Calculated properties

the gas-phase dissociative ionization e⁻ + P(NMe2)3 → P(NMe2)2 + NMe2⁺ (rearranged) + 2 e⁻
functional: B2GP-PLYP-D3(BJ)//ωB97X-D3(BJ)
remark: not checked against measurements
thermochemical reaction threshold ΔE(0 K): 8.64 eV

Mo [Im-3m], randomly placed F atoms on Mo sites, 3.0 per 100 lattice sites
functional: r2SCAN on PBEsol geometries
remark: many defects may have changed form on relaxing
N(E_F): 0.55 states/(eV atom)

clean mixed-dimer InP(001)-2×4, reaction GeH4(g) → GeH3* + H* (dissociative adsorption; GeH3 goes to the In atom and H to the P atom) at the two atoms of one dimer (bare In and bare P), lateral cell size 2.77 nm²
functional: HSE06-D3(BJ)//r2SCAN+rVV10
remark: not checked against measurements
reactant adsorption energy (negative if bound): -0.42 eV
E_rxn of the product vs. separated reactants: -0.97 eV

arsenic-vacancy–sulfur complex near the interface of Al2O3-capped cation-terminated In0.5Ga0.5As(001), 2.0 Å beneath interface 1 in In0.5Ga0.5As, upper cation-terminated (001) In0.5Ga0.5As–Al2O3 interface
functional: HISS
remark: one site in one model; includes a wider rearrangement of the stack; not checked against measurements
energy released on binding a free S atom, with the defect in charge state +1 both before and after: 5.26 eV
energy released on binding a free S atom, with the defect in charge state 0 both before and after: 4.48 eV
energy released on binding a free S atom, with the defect in charge state -1 both before and after: 3.71 eV
E_bind(S) (relative to the isolated atom, ε_F at the VBM of In0.5Ga0.5As, positive if exothermic): 5.26 eV
energy cost of removing the bound S as a free atom with E_F at mid-gap of In0.5Ga0.5As: 5.26 eV
binding energy relative to an isolated S atom with the Fermi level at the conduction band minimum of In0.5Ga0.5As (positive = bound): 5.25 eV

bare Si(100), with buckled dimers (p(2×2)), one impact of a neutral 5 eV F atom, incident along the normal, aimed at a point 0.1 Å from the highest Si atom, on a line that passes 0.10 Å from Si at the top and 1.82 Å from Si 1.4 Å below the top, slab at 0 K, at the moment of the greatest force on the projectile
functional: r2SCAN molecular dynamics
remark: one trajectory, not a mean
F_projectile: 47.0 eV/Å
distance from the impinging particle to its closest silicon neighbor: 1.19 Å
depth of the projectile relative to the highest host atom (positive below, negative above): -1.19 Å

gas-phase dissociative electron attachment e⁻ + PtF(acac) → Pt(acac) + F⁻, acac: acetylacetonato
functional: B2GP-PLYP-D3(BJ)//ωB97X-D3(BJ)
remark: not checked against measurements
thermochemical reaction threshold ΔE(0 K): 1.05 eV

Nb at the Cu/TaN coincidence phase boundary, (111) plane of Cu against the N-terminated (0001) plane of WC-type TaN, one impurity atom per 0.66 nm², near-coincidence match of 4:3 surface cells, in-plane rotation 30°, misfit accommodated by straining TaN -0.6% and -0.6%
functional: DFT (r2SCAN)
remark: not checked against measurements; an idealized interface, with no sites tried inside the TaN; may depend strongly on the coverage; the two sides sheared, so it depends on the coverage
segregation energy at the most stable site, relative to a substitutional site in bulk Cu (negative = favorable segregation): -2.95 eV

(100)-oriented Si0.5Ge0.5 with a bare surface (tilted dimers, p(2×2) superstructure), reacted InMe3 (split into CH3In (on Ge and Si), CH3 (on Ge) and CH3 (on Si)), adsorbate coverage of 0.82 per nm²
functional: r2SCAN on r2SCAN+rVV10 geometries
remark: one random arrangement of the alloy; other products may be lower
change in the vacuum energy level from the adsorbate-free to the adsorbate-covered surface: -0.72 eV

clean monoclinic HfO2(-111) surface, C atom (in C2H6N; bonded to 3 H and N; one of 2 alike) of the adsorbed product of the step SiH(NMe2)3 → SiH(NMe2)2* + NMe2*, adsorbate coverage of 0.76 per nm²
functional: r2SCAN ΔSCF on r2SCAN+rVV10 geometries
remark: its lab check passed, but had no case like this; the product may have lower forms
C 1s binding energy (referenced to the vacuum level of the adsorbate-free surface, calibrated to one measured line): 290.03 eV

4H-SiC(000-1), with one H on each top C atom, after replacing 3.1 H per nm² by I, reaction H(surface) + 1/2 I2(g) → I(surface) + 1/2 H2(g), 0.98 nm² cell
functional: rev-vdW-DF2//r2SCAN+rVV10
remark: r2SCAN+rVV10 missed its lab check on metals; on the hexagonally stacked one of this polytype's two terraces
average reaction energy from zero to this coverage: 0.19 eV

α-cristobalite SiO2 (101) with a trimethylsiloxy grafting density of 2.4 nm⁻² and a surface OH density of 2.4 nm⁻², Mo atom (in a molecule with no bond to the surface; bonded to 4 N) of intact adsorbed Mo(NtBu)2(NMe2)2, adsorbate coverage of 0.61 per nm²
functional: r2SCAN ΔSCF on r2SCAN+rVV10 geometries
remark: its lab check passed, but had no case like this; one of several forms of this termination; its calibration, in a metal, may not carry over; less sure for a transition metal in a compound
Mo 3d5/2 binding energy (referenced to the vacuum level of the adsorbate-free surface, calibrated to one measured line): 234.55 eV

adsorbed C2H5 on the ruthenium (0001) surface already bearing 1.9 methylcyclopentadienyl groups per square nanometer, lateral cell area: 1.59 nm²
functional: optB88-vdW//rev-vdW-DF2
remark: the same calculation in rev-vdW-DF2 missed its lab check on clean surfaces
formation energy with CH4(g) and H2(g) as reference states: 0.98 eV

bare rutile SnO2(110), ordered monolayer of the thiol C6H6S (R-SH → RS* + H*, R = phenyl, H* on a surface anion), 2.33 molecules per nm², 1 per cell
functional: rev-vdW-DF2
remark: this kind of calculation missed its lab check; sensitive to the slab's thickness; such tilts were far too large
chain tilt angle from the surface normal: 59 deg

SnF4 (bulk) [I4/mmm], etch reaction SnF4(s) + 3 Hdmae(g) → SnF(dmae)3(g) + 3 HF(g) (dmae = 2-dimethylaminoethoxide)
functional: HSE06-D3(BJ)//r2SCAN+rVV10
remark: only r2SCAN+rVV10 has a lab check's verdict
overall reaction energy per removed atom: 1.09 eV

GeH4 on the bare (0001) facet of hexagonal La2O3, undissociated, 0.83 molecules/nm²
functional: r2SCAN+rVV10
shortest bond from adsorbate H to surface La: 2.81 Å
maximum change in Ge–H bond length upon adsorption: 0.008 Å

wurtzite GaN [P63mc], Au interstitial defect, in the q = +1 charge state
functional: DFT (r2SCAN)
remark: such values missed their lab check
initial-state N 1s core-level shift (CLS) in binding energy vs. pristine bulk, mean over 3 atoms 2.2 Å from the defect centre: 0.50 eV
initial-state N 1s core-level binding energy shift relative to the pristine crystal for an atom 2.7 Å from the defect center: 0.19 eV
initial-state N 1s core-level binding energy shift relative to the pristine crystal for an atom 3.0 Å from the defect center: 1.18 eV
initial-state N 1s core-level shift (CLS) in binding energy vs. pristine bulk, mean over 2 atoms 3.8 Å from the defect centre: 0.36 eV

reaction Ni(CH2CHCH2)(Cp)* → Ni(Cp)* + CH2CHCH2* on Al/Ni-terminated NiAl(110) precovered with 2.1 CH3CH(CH2)CH3 per nm², lateral cell area: 0.94 nm²
functional: r2SCAN+rVV10//rev-vdW-DF2
remark: the same calculation in rev-vdW-DF2 missed its lab check on clean surfaces' barriers; the path may rise further; only an estimate, as no saddle converged
forward activation barrier from the adsorbed reactant: 0.65 eV
energy of the activated complex relative to the reactant in the gas phase: -0.18 eV

O vacancy near the o-Hf0.5Zr0.5O2(100)/a-Al2O3 interface, 0.1 Å deep in the a-Al2O3 layer measured from interface 2, bonded to 2 Al, 1 Hf and 1 Zr
functional: TASK
remark: one site in one model; a metastable level in HSE06; a lower structure may be missing; the same calculation in HSE06 missed its lab check
thermodynamic transition level (+2/+1) with respect to the valence band maximum of orthorhombic Hf0.5Zr0.5O2: 4.06 eV

additional F atom in a-Ti47N33O20, one simulated sample, most stable site, local environment of Ti at 2.05, 2.23 and 2.25 Å, neglecting zero-point motion
functional: DFT (r2SCAN)
remark: not checked against measurements; a cell of the glass isn't fully settled; a most stable site has a host atom moved to another place, and a lower one may have been missed; a learned potential made the glass
energy change per atom on dissolving from F2 gas into the most stable site: -5.16 eV

formation of cyclo[CH(SiI)CHCHCHCH]* and I* from cyclo[CH(SiI2)CHCHCHCH]* on the CoSi2(110) facet with Co/Si termination
functional: optB88-vdW//rev-vdW-DF2
remark: not checked against measurements
reaction energy at infinite separation of the adsorbed species: -0.02 eV

protonolysis reaction GeCl4(g) + PH3(g) → GeCl3PH2(g) + HCl(g)
functional: ωB97M-V//ωB97X-D3(BJ)
remark: this method missed its lab check on activation energies
ΔH‡(298 K) relative to separated reactants on the singlet surface: 153.3 kJ mol⁻¹

gaseous S(OtBu)2, name: bis(tert-butoxo)sulfur
functional: ωB97M-V//ωB97X-D3(BJ)
contribution of sulfur 3p atomic orbitals to the molecular orbital that loses an electron on vertical ionization: 73 %
contribution of oxygen 2p atomic orbitals to the molecular orbital that loses an electron on vertical ionization: 16 %
contribution of carbon 2p atomic orbitals to the molecular orbital that loses an electron on vertical ionization: 6 %
r_rms of the orbital vacated on vertical ionisation: 1.6 Å

amorphous In-Ga oxide (In:Ga = 1:5), O atom (bonded to 1 In and 2 Ga; 3.11 Å from the defect) at an O vacancy holding one H (charge -1; as H on metal; the missing O was bonded to 1 In and 2 Ga; nearest metals Ga at 1.6 Å, Ga at 2.0 Å, In at 2.2 Å, Ga at 3.3 Å and Ga at 3.3 Å)
functional: DFT (r2SCAN)
remark: such values missed their lab check; a learned potential made the glass; metals trap two of the electrons, and in HSE06 such forms are almost never as stable as charge +1
¹⁷O quadrupolar coupling constant C_Q: -5.34 MHz
electric-field-gradient (EFG) asymmetry η: 0.89

Si diffusion along the coincidence-site-lattice interface between Rh(111) and O-terminated α-quartz SiO2(0001), 13:4 coincidence cell, rotation angle 13.9°, SiO2 strained by -1.5% and -1.5%
functional: DFT-PBEsol
remark: the same calculation in r2SCAN missed its lab check; an idealized interface
energy of Si in the substitutional position above its ground-state configuration there: 0.00 eV
energy of the Si–vacancy pair on the Rh lattice sites above the Si ground-state configuration there: 2.29 eV